[PBEsol+U] YIn2Cu3O6 in No. 12 (remark: doubtful: it includes the strain energy of another functional's geometry): enthalpy of mixing ΔH_mix from the R-3m end members YCuO2 and InCuO2 = 22.71 meV/atom